Calculations on the neutral In vacancy (site 1 of 4) in In₄Ga₃AlP₈ (Pm) (relative to the pure elements, supercell of 32 atoms) with r²SCAN (remark: doubtful) yield a defect formation energy of 4.20 eV.
Calculations on a neutral Ti-on-W antisite in K2TiWN4 (I-4) (40-atom cell) with r²SCAN yield a mean outward shift of the defect site's first shell of neighbours of 0.032 Å and a largest shift of a host atom of 0.145 Å.
Calculations on the (11-20) surface of Ta4Al2CN (P-3m1) (4.5 Å film) with r²SCAN yield a work function of 3.80 eV.
Calculations on Ca incorporated on the Sr sublattice (8-fold site) in Sr₃Sn₂O₇ (Cmcm) (1/6 substitution) with HSE06 yield a computed widest gap near the Fermi level of 4.086 eV and a computed gap between filled and empty levels of 4.086 eV.